DFT results

Task: estimate the r2SCAN+rVV10 result for Ge₃C (P6₃mc, No. 186).
Answer: average DOS within approximately ±0.2 eV of the Fermi level 0.151 states/eV per atom

Task: estimate the DFT-PBEsol result for Co2NiAl (I4/mmm).
Answer: average DOS within approximately ±0.2 eV of the Fermi level 1.211 states/eV per atom, average electron speed at the Fermi level 2.231 10⁵ m/s, degree of spin polarisation around EF -68.52 % and largest local spin magnetic moment μ_spin 1.293 μ_B

Q: What does DFT-PBEsol give for the (001) surface plane of TiN (titanium(III) nitride) (8.4 Å thick film)?
A: The average DOS within approximately ±0.2 eV of the Fermi level is 0.549 states/eV per atom.

Q: What does DFT (LDA) give for the (11-20) surface of ZnSnN2 (P-6m2) (5.4 Å film)?
A: The average DOS within approximately ±0.2 eV of the Fermi level is 0.303 states/eV per atom.

Q: What does DFT-r2SCAN give for HfZrN₂ (P6̄m2, No. 187)?
A: The average DOS within approximately ±0.2 eV of the Fermi level is 0.260 states/eV per atom.

Task: estimate the rev-vdW-DF2 result for a two-dimensional structure of GeGaSbTe₄ (R3m, No. 160) (1L nanosheet).
Answer: average DOS within approximately ±0.2 eV of the Fermi level 0.434 states/eV per atom

Task: estimate the DFT-PBE result for orthorhombic lanthanum titanium trioxide(001) (11.0 Å thick film).
Answer: average DOS within approximately ±0.2 eV of the Fermi level 0.390 states/eV per atom

Q: What does PW91 give for Ga2PSb (P3m1)?
A: The average DOS within approximately ±0.2 eV of the Fermi level is 0.056 states/eV per atom.

Q: What does DFT-PBEsol give for Ti₂CN(100) (Pmmn, No. 59) (9.0 Å thick film)?
A: The average DOS within approximately ±0.2 eV of the Fermi level is 0.429 states/eV per atom.

Q: What does DFT-PBEsol give for a film, in (001) orientation, of RhCo (approximately 8 Å in thickness, {10-11}-oriented in the parent hexagonal frame, platinum in place of the outermost cobalt)?
A: The average DOS within approximately ±0.2 eV of the Fermi level is 1.331 states/eV per atom, the degree of spin polarisation around EF is -6.55 % and the largest local spin magnetic moment μ_spin is 1.891 μ_B.

Task: estimate the DFT-PBE result for 4H-copper(101̄0) (P6₃/mmc, No. 194) (8.9 Å thick film) (remark: doubtful: the k-mesh, or the interpolation on it, may be too coarse).
Answer: average DOS within approximately ±0.2 eV of the Fermi level 0.350 states/eV per atom

Task: estimate the RPBE result for Cu₄Al₃(112̄0) (R3̄m, No. 166) (5.4 Å thick film).
Answer: average DOS within approximately ±0.2 eV of the Fermi level 0.412 states/eV per atom

Q: What does DFT-PBEsol give for MnFe₂Ni₃(110) (Pmmm, No. 47) (8.1 Å thick film) (remark: doubtful)?
A: The average DOS within approximately ±0.2 eV of the Fermi level is 0.959 states/eV per atom.

Task: estimate the DFT-r2SCAN result for TiNbC (P3m1, No. 156).
Answer: average DOS within approximately ±0.2 eV of the Fermi level 0.945 states/eV per atom and average electron speed at the Fermi level 2.700 10⁵ m/s

Task: estimate the DFT-PBEsol result for a film, in (100) orientation, of CaPd₂As₂ (ca. 9 Å thick, in the ordered crystal's own setting, outermost As sites occupied by Si) (remark: doubtful).
Answer: average DOS within approximately ±0.2 eV of the Fermi level 0.590 states/eV per atom

Task: estimate the DFT-PBEsol result for VMoO₂(101̄0) (P3̄m1, No. 164) (9.5 Å thick film) (remark: doubtful: the cells may differ in a second way, such as a distortion that only some of them made, so their differences needn't come from the stated change).
Answer: average DOS within approximately ±0.2 eV of the Fermi level 0.451 states/eV per atom